Ba₃SrS₄ in P4/mmm, no. 123 by r²SCAN+rVV10 => bulk modulus 48 GPa
CsMo₂O₂(PO₄)(P₂O₇) in P2₁, no. 4 by r²SCAN+U => nearest-neighbour bond length d(P–O) 1.50 Å, nearest-neighbour bond length d(Mo–O) 1.66 Å, nearest-neighbour bond length d(Cs–O) 2.93 Å
Ni12Pt3Cu in P4/mmm by r2SCAN meta-GGA => Ni 3d electron count per atom (filled states) 8.8, Ni 3d-band center vs. EF (occupied states) -2.16 eV, Pt 5d electron count per atom (filled states) 9.0, Pt 5d-band center vs. EF (occupied states) -4.05 eV, Cu 3d electron count per atom (filled states) 9.7, Cu 3d-band center vs. EF (occupied states) -2.99 eV
TaGa₃ in Imm2, no. 44 by r2SCAN meta-GGA => wavelength of the dip in reflectivity 610 nm, reflectivity at the dip 53 %